| compound | symmetry | case | theory | remark | mean Fermi velocity [10⁵ m/s] |
|---|---|---|---|---|---|
| Ti2WPt intermetallic | Fm-3m | in the Ti2WCu lattice | MS-B86bl | doubtful | 3.776 |
| ScZrRuRh intermetallic | F-43m | - | revTPSS | doubtful | 3.967 |
| PtTe3 (platinum telluride) | P4/mmm | - | SCAN | doubtful | 10.42 |
| YAu intermetallic | P6_3/mmc | - | LDA | doubtful | 4.820 |
| AuRh intermetallic | P-6m2 | in the IrRh lattice | PBEsol | doubtful | 2.962 |
| Ca2Pd intermetallic | I4/mmm | - | HISS | - | 6.934 |
| ordered W0.5Mo0.5Pt | P4/mmm | in the WMoRh2 lattice | PBEsol | doubtful | 3.732 |
| CaAuB (calcium gold boride) | P-6m2 | - | rVV10 | doubtful | 5.456 |